Computed values

PtXeF6 (P-1) by r²SCAN+D4 -> calculated band gap 2.27 eV
K3CrS4 (Fmm2) by r2SCAN meta-GGA -> magnetic moment 0.12 μB/atom